First-principles data

Crystal & Symmetry & System & Functional & Result & observed \\
\hline
GeTe & Imm2 & - & r²SCAN with independent particles and optB86b-vdW's gap & independent-particle electronic dielectric constant 43.51; spread in the absorption edge across light polarizations 0.13 eV & GeTe (R3m): electronic permittivity = 36 (295 K) \\
AcZn3N3 & R-3 & - & HSE06 & formation enthalpy -0.25 eV per atom & - \\
sodium trifluoroberyllate & Cc & - & r²SCAN+rVV10 & lowest optical phonon frequency ω$_{opt}$(Γ) 91 cm^-1; ω$_{max}$(Γ) with LO–TO splitting 1069 cm^-1 & - \\
CsYCdSe$_{3}$ & Cmcm & - & r²SCAN with independent particles and HSE06's gap & independent-particle electronic dielectric constant 5.19; Abbe number V$_{d}$ 11.4; spread in the absorption edge across light polarizations 0.08 eV; photovoltaic efficiency limit for an absorber thickness of 500 nm 2.9 %; optical absorption coefficient α at 589 nm 0.00 per μm & - \\
K$_{2}$GaAlTe$_{4}$ & P4$_{2}$/mcm & - & r²SCAN+rVV10 & computed smallest direct gap 1.54 eV & - \\
antimony trisulfide & C2/m & - & r2SCAN & formation enthalpy -0.23 eV per atom & Sb2S3 (amorphous, orange): formation enthalpy = -147.3 kJ/mol (298 K) \\
LiMg$_{2}$N & P6$_{3}$/mmc & - & PBE & computed E$_{g}$ 0.00 eV & - \\
LiCaN & Pnma & - & r2SCAN & τ$_{4ph}$⁻¹/τ$_{tot}$⁻¹ for heat-carrying modes (r2SCAN-BTE, T = 300 K) 3 % & - \\
Ca$_{2}$Tl$_{5}$N & P$\bar{3}$m1 & - & r²SCAN+rVV10 & formation enthalpy -0.43 eV per atom & - \\
Ta$_{2}$Ru$_{3}$RhB$_{4}$ & P1 & - & PBE & minimum directional plasma frequency 1.39 eV; intraband plasma frequency maximised over crystal directions 2.16 eV; root-mean-square band velocity at E$_{F}$ 1.28 10⁵ m/s; resistivity × mean free path (ρλ) 20.4 10⁻¹⁶ Ω m²; resistivity × electron MFP, best axis 14.6 10⁻¹⁶ Ω m²; highest ρλ among the transport axes 32.1 10⁻¹⁶ Ω m² & - \\
Cs$_{2}$SiSbP & P$\bar{1}$ & - & r²SCAN+rVV10 & density 4.10 g/cm^3; formation energy ΔE$_{cp}$ relative to the most competing phases 19 meV per atom; cohesive energy 3.09 eV per atom & - \\
NiAs-type PtSb & P63/mmc & - & r2SCAN & lowest principal resistivity ρ$_{min}$ at 300 K (phonon scattering only) 17.16 micro-ohm cm; resistivity anisotropy ρ$_{max}$/ρ$_{min}$ 1.23; ρ$_{ph}$(77 K) from Ziman's formula with r2SCAN 3.98 micro-ohm cm; temperature coefficient of the phonon-limited resistivity at 300 K in r2SCAN 0.342 % per K; Drude relaxation time at 300 K (r2SCAN) 6.3 fs; r2SCAN plasma frequency 6.51 eV & - \\
hexagonal lanthanum chloride & P6$_{3}$/m & - & r²SCAN+rVV10 & formation enthalpy -2.87 eV per atom & formation enthalpy = -253.1 kcal/mol (298 K) \\
KCa$_{2}$Cu$_{2}$ & P$\bar{6}$m2 & - & r2SCAN & r2SCAN electron-phonon resistivity at 300 K in the lowest-resistivity direction 6.52 micro-ohm cm; maximum-to-minimum directional resistivity ratio from the r²SCAN functional 1.45; ρ$_{ph}$(77 K) from Ziman's formula with r2SCAN 1.36 micro-ohm cm; temperature coefficient of the phonon-limited resistivity at 300 K in r2SCAN 0.35 % per K; Drude relaxation time at 300 K (r2SCAN) 34.2 fs; r2SCAN plasma frequency 4.44 eV & - \\
Ga$_{2}$HfS$_{4}$Cl$_{2}$ & P$\bar{3}$m1 & - & r²SCAN+rVV10 & computed smallest direct gap 1.74 eV & - \\
Ga4Al6Sn & I4/mmm & - & r2SCAN & lowest optical phonon frequency ω$_{opt}$(Γ) -47 cm^-1; highest Γ-point phonon frequency without LO–TO splitting 330 cm^-1 & - \\
Si3P2 & C2/m & - & r2SCAN & clamped-ion permittivity ε$_{∞}$ computed with the r2SCAN functional 9.17 & - \\
LuCuSi & P$\bar{6}$m2 & - & r2SCAN & formation enthalpy -0.66 eV per atom & - \\
YMgSn & I4/mmm & - & r2SCAN & formation enthalpy -0.68 eV per atom & - \\
Y$_{3}$PS$_{3}$ & Pm$\bar{3}$m & - & r2SCAN & cell volume per atom 24.4 Å³ per atom & - \\
LiTlCaO$_{3}$ & C2/m & - & r2SCAN & formation enthalpy -1.90 eV per atom & - \\
Li$_{3}$BeTeCl$_{3}$ & R3m & - & an optimally tuned hybrid (PBE-based, with a spin-orbit correction) & computed E$_{g}$^dir − E$_{g}$ (optimally tuned hybrid) 0.05 eV & - \\
PdAs & Fm$\bar{3}$m & - & PBEsol & cell volume per atom 17.1 Å³ per atom & - \\
Li$_{2}$TbAl & Fm$\bar{3}$m & temperature: 300, doping: 20 & scattering in proportion to the density of states in PBEsol with spin-orbit coupling & Seebeck coefficient at 300 K and an electron concentration of 10²⁰ cm⁻³ with a scattering rate proportional to the density of states -30 uV/K; thermopower at p = 10²⁰ cm⁻³ and T = 300 K with a scattering rate proportional to the density of states -32 uV/K & - \\
MgHfBi & I4/mmm & - & r2SCAN & formation enthalpy -0.28 eV per atom & - \\
Ba₂CdWO₆ & R3, #146 & - & HSE06 & computed E$_{g}$ 4.14 eV & - \\
LiGa$_{2}$ & P6/mmm & - & PBE & cell volume per atom 17.4 Å³ per atom & - \\
BaRhH$_{2}$ & P4/mmm & - & r²SCAN+rVV10 & net magnetic moment μ 0.00 Bohr magnetons per atom & - \\
CaPd$_{2}$Be$_{2}$ & I4/mmm & - & r²SCAN, for the best-conducting or the mean polarisation & first plasmon energy E$_{p}$ (best-conducting or mean polarisation) 8.09 eV & - \\
Li$_{4}$CeSn$_{2}$ & R$\bar{3}$m & temperature: 300, doping: 20 & LDA & two-signed thermoelectric power at T = 300 K -237 uV/K & - \\
Pb$_{2}$(C$_{2}$O$_{4}$)Cl$_{2}$ & C2/m & - & r2SCAN & net magnetic moment μ 0.00 Bohr magnetons per atom & - \\
LuTl & Pm$\bar{3}$m & - & anisotropic Eliashberg theory in PBEsol & superconducting transition temperature from anisotropic Eliashberg theory 0.8 K & - \\